Computed values

G0W0@ωB97X-D3(BJ)//ωB97X-D3(BJ) run on gaseous C5F12, name: perfluoropentane finished: IE of occupied level 7, numbered from the top with degenerate levels merged = 17.2 eV, IE of occupied level 8, numbered from the top with degenerate levels merged = 17.5 eV, IE of occupied level 9, numbered from the top with degenerate levels merged = 17.9 eV, IE of occupied level 10, numbered from the top with degenerate levels merged = 18.2 eV, IE of occupied level 11, numbered from the top with degenerate levels merged = 19.8 eV
HISS run on near-interface O vacancy in interface model 3 of SiO2 on Si(001), 5.6 Å into a-SiO2 from interface 1, 2 Si neighbors (E_F = E_VBM of Si, μ set by O2 molecules) (remark: one site in one model; includes a wider rearrangement of the stack; not converged with the cell's size; not checked against measurements) finished: formation energy for a defect charge of +2 = 6.38 eV
RPBE//rev-vdW-DF2 run on cyclo[CH2CH2CH2CH2CH2] adsorbed on Ir(100) (remark: the same calculation in rev-vdW-DF2 missed its lab check) finished: adsorption energy, with more negative values meaning stronger binding = 0.30 eV, formation energy referenced to gas-phase CH4 and H2 = 4.40 eV
LDA run on Pca2₁ HfO2 with 6.25% Ag on cation sites, compensated by vacancies on 4.69% of O sites, stress-free, one Hf30Ag2O61 SQS, homogeneous ferroelectric reversal, oxygen shifting across the cation planes via the Pbcm phase (remark: not checked against measurements) finished: ferroelectric switching barrier = 176.6 meV per formula unit, energy of the switched state relative to the initial state, with the dopant sites unchanged = 16.1 meV per formula unit, spontaneous polarization P_s (half the switched charge along c) = 65.2 μC/cm2
CCSD(T) with measured sublimation enthalpies and rev-vdW-DF2's formation energy of the solid run on reaction Ti(CH3)2Cp2(g) + 17 AlH(CH3)2(g) → Al3Ti(s) + 2 AlCp(g) + 12 Al(CH3)3(g) + 17/2 H2(g) finished: Δ_rH(298 K) = -5.61 eV
r²SCAN with semicore states run on amorphous ternary oxide containing indium and gallium in a mole ratio of 1 to 5, O atom (bonded to 2 In and 1 Ga at 1.84 to 2.18 Å), defect-free, melt-quenched sample 4 (remark: such values missed their lab check; a learned potential made the glass) finished: C_Q (e²qQ/h) of ¹⁷O = 5.72 MHz
r²SCAN+rVV10+SOC run on chlorine atom replacing selenium in a free-standing InSe monolayer (remark: such values missed their lab check) finished: transition level ε(+1/-1) measured from the VBM = 1.66 eV, transition level ε(+1/-1) measured down from the CBM = 0.39 eV, absolute (+1/-1) transition level (vacuum level = 0) = -4.58 eV
r2SCAN run on near-interface C_Si–H complex in the SiO2/4H-SiC(11-20) system, depth 0.9 Å in 4H-SiC, interface 1 (remark: one site in one model; not checked against measurements) finished: energy released on binding a free H atom, with the defect in charge state +1 both before and after = 4.27 eV, energy released on binding a free H atom, with the defect in charge state -1 both before and after = 3.77 eV, E_b(H) (free-atom reference, E_F = E_V of 4H-SiC, positive if bound) = 3.77 eV, energy gain on capture of a neutral H atom from vacuum (Fermi level at the centre of the 4H-SiC gap, positive if exothermic) = 2.59 eV, hydrogen binding energy referenced to the isolated atom in the n-type limit (Fermi energy at the CBM of 4H-SiC, positive if favorable) = 3.77 eV
LAK on r²SCAN geometries run on amorphous ternary oxide containing indium and gallium in a mole ratio of 1 to 2, O atom (bonded to 3 Ga at 1.86 to 2.06 Å), defect-free, melt-quenched sample 7 (remark: such values missed their lab check; a learned potential made the glass; the sign means little, as η is near 1) finished: C_Q (e²qQ/h) of ¹⁷O = 4.20 MHz
r²SCAN+rVV10//rev-vdW-DF2 run on reaction Hf(N(CH3)2)3(Cp)* + H* → Hf(N(CH3)2)3* + CpH* on Hf/N-terminated HfN(100) (remark: this method puts whole depositions too far uphill) finished: ΔE of reaction with adsorbates at infinite separation = -0.41 eV
DD-PBE0 on r²SCAN geometries run on added In atom in a-La2Si2O7, lowest-energy site per supercell, averaged over supercells (remark: not checked against measurements; a learned potential made the glass) finished: transition level ε(+3/+1) measured from the VBM = 3.69 eV, transition level ε(+1/0) measured from the VBM = 5.47 eV
r2SCAN run on tetragonal TaAl3 (space group I4/mmm, no. 139), D0₂₂, (110)[1-10] shear, other stress components relaxed finished: τ_true at shear strain γ = 1.4% = 1.17 GPa, τ_true at shear strain γ = 3.5% = 2.93 GPa, τ_true at shear strain γ = 7% = 5.80 GPa, τ_true at shear strain γ = 10.5% = 8.36 GPa, τ_true at shear strain γ = 14% = 10.3 GPa
r²SCAN+rVV10 run on CO/a-HfO2, clean amorphous surface, associative (non-dissociative) adsorption at 0.84 nm⁻² (remark: one small patch, and a learned potential made the glass) finished: length of the shortest adsorbate-to-surface C-Hf bond = 2.48 angstrom, largest change in C-O bond length on adsorption = -0.003 angstrom
r²SCAN+rVV10 run on Ge4SeS3 (space group P-1), interstitial Ti, an ordered alloy (remark: this charge state isn't settled) finished: Bader charge on Ti for defect charge state q = +4 = 1.70 e, Bader charge on Ti for defect charge state q = +3 = 1.58 e, Bader charge on Ti for defect charge state q = +1 = 1.55 e, Bader charge on Ti for defect charge state q = -1 = 1.49 e, Bader charge on Ti for defect charge state q = -2 = 1.36 e
PBEsol run on α-Al2O3(0001) surface without adsorbates, band of the antisymmetric Si-C stretch of CH3 bonded to Si (mixed with the rock of CH3 bonded to Si; the lower in wavenumber of 2 such; one mode per cell) at the reacting site after the step SiMe2(NMe2)2 → SiMe2(NMe2)* + NMe2*, in-plane cell area of 1.4 nm² (remark: other bonds also changed, which the equation doesn't show; the product may have lower forms) finished: average length of the stretching bonds = 1.854 angstrom
r2SCAN run on added Mg atom in a-Mo2C, relaxation started from the biggest holes in the network, averaged over sites (remark: a learned potential made the glass) finished: Bader effective charge of Mg at the easiest hop's saddle, positive for electron loss = 1.55 e, Bader volume of Mg at the saddle point of the lowest-barrier hop = 5.0 Å³, local moment on the Mg atom at the top of the lowest migration barrier = 0 μ_B, Mg nearest-neighbor distance in the transition state of the easiest hop = 2.17 angstrom
RPBE on r²SCAN geometries run on Ni2Al3 (space group P-3m1), Bi migration by the vacancy mechanism, on Al's site, paired with a vacancy of Al (remark: the same calculation in r2SCAN missed its lab check; an upper bound) finished: activation energy of diffusion at a fixed vacancy concentration = 0.56 eV
r²SCAN on HSE06 geometries run on beta-Si3N4, vanadium atom occupying a silicon lattice site, charge -2, spin 3/2, about Cs symmetry, nucleus: V with 4 N at 1.98 to 2.00 Å, part of the defect and with the most spin (remark: not checked against measurements) finished: eQV_zz/h (⁵¹V) = 8.09 MHz
r²SCAN+rVV10 run on amorphous SiO2 slab bearing 4.1 OH per square nanometer of surface, band of the bend of OH bonded to Si (mixed with the Si-O stretch of OH bonded to Si; the 2nd highest in wavenumber of 3 such; one mode per cell) at the reacting site before the step O-H* + (O)2Hf(NEtMe)2* → (O)3Hf(NEtMe)* + HNEtMe (earlier: Hf(NEtMe)4 binds at O-H and loses NEtMe as HNEtMe, then the grafted group loses NEtMe as HNEtMe to another O-H), in-plane cell area of 1.5 nm² (remark: such values missed their lab check in r2SCAN+rVV10; one small patch, and a learned potential made the glass) finished: harmonic frequency = 1067 1/cm
LAK on r²SCAN geometries run on amorphous In-Ga-Zn-O (In:Ga:Zn = 2:1:2), O atom (bonded to 2 In and 2 Zn at 1.94 to 2.24 Å), defect-free, melt-quenched sample 7 (remark: such values missed their lab check; a learned potential made the glass) finished: C_Q (e²qQ/h) of ¹⁷O = 2.02 MHz
r²SCAN+rVV10 run on Fe_2 on F-terminated TiN(111), F filling every site of the next N layer, lowest-energy flat-lying configuration (remark: an idealized termination) finished: d_min(Fe-Fe) in the cluster = 2.17 angstrom, minimum distance to surface F atoms = 2.05 angstrom, Q_Bader of the cluster = 0.87 e, m_s of the cluster (Hirshfeld, net) = 6.9 μ_B, adhesion energy from a single-point free-cluster reference at the supported geometry (positive if bound) = 0.59 eV
r2SCAN run on amorphous In-Ga-Zn-O (In:Ga:Zn = 3:2:1), O atom (bonded to 2 In and 2 Ga; 3.99 Å from the defect) at an O vacancy (charge 0; the missing O was bonded to 2 In and 2 Ga; nearest metals Ga at 1.7 Å, Ga at 1.8 Å, In at 2.0 Å, In at 2.4 Å and In at 3.5 Å) (remark: such values missed their lab check; a learned potential made the glass; includes a lasting rearrangement of the glass) finished: C_Q (e²qQ/h) of ¹⁷O = -2.69 MHz, electric field gradient asymmetry parameter = 0.47
optB88-vdW//rev-vdW-DF2 run on reaction MoCp2Cl2* → Mo(cyclo[CCHCHCHCH])CpCl2* + H* on Mo(110) precovered with 3.4 C2H5 per nm², in-plane cell area 1.75 nm² (remark: the same calculation in rev-vdW-DF2 missed its lab check on clean surfaces' barriers; any barrier to entering the layer is left out; further bonds break past the saddle) finished: apparent activation energy relative to the gas-phase reactant = -2.38 eV
r²SCAN+rVV10 on rescaled PBEsol geometries run on Pt (space group Fm-3m), step along [010] on the (100) surface, unreconstructed, one layer high (remark: this method missed its lab check; not converged with the slab's thickness or the k-mesh; sensitive to numerical error, as the lowest step costs so little) finished: step line energy normalised by that of a step running along [011] = 4.31